First-principles data

When Irᵢ in m-HfO₂ (μ_tot(q = 0) = 1 μB, μ_tot(q = -1) = 0 μB, q = 0 in a metastable atomic configuration) is calculated with r2SCAN (remark: one charge is never the lowest (negative U); the host also self-traps holes; such energies were too low in their lab check), the Eem for hole capture at q = -1 (vertical, if radiative) is 1.59 eV and the Franck-Condon photoionization energy for hole release from charge 0 is 3.63 eV.
When the Ge_Si–V_N complex in β-Si₃N₄ (#176) (3-coordinate N site, mean N–Si bond length 1.74 Å, spin-only moments 1 μB (charge -2) and 0 μB (charge -3), charge -2 in a higher-lying local minimum) is calculated with r2SCAN (remark: it has rearranged away from the named sites; such energies were too low in their lab check), the vertical emission energy for recombination of a conduction band electron with the defect in charge state -2 is 0.44 eV, the vertical electron photoionization energy of the defect in charge state -3 is 2.49 eV, the Eem for hole capture at q = -3 (vertical, if radiative) is 2.49 eV and the Franck-Condon photoionization energy for hole release from charge -2 is 4.55 eV.
When Nᵢ in 4H-SiC (spin state with total moment 0 μB for defect charge +1 and 1 μB for defect charge 0) is calculated with HSE06 (remark: such energies were too low in their lab check), the vertical emission energy for recombination of a conduction band electron with the defect in charge state +1 is 1.69 eV, the vertical electron photoionization energy of the defect in charge state 0 is 2.62 eV, the Eem for hole capture at q = 0 (vertical, if radiative) is 0.52 eV and the Franck-Condon photoionization energy for hole release from charge +1 is 1.45 eV.
We ran DD-r²SCAN on interstitial Zn in diamond cubic Si (Fd-3m) (net spin 1 μB at charge +1 and 0 μB at charge 0) (remark: such values missed their lab check) and found that its vertical emission energy for recombination of a conduction band electron with the defect in charge state +1 is 0.47 eV, its vertical electron photoionization energy of the defect in charge state 0 is 0.49 eV, its Eem for hole capture at q = 0 (vertical, if radiative) is 0.65 eV and its Franck-Condon photoionization energy for hole release from charge +1 is 0.67 eV.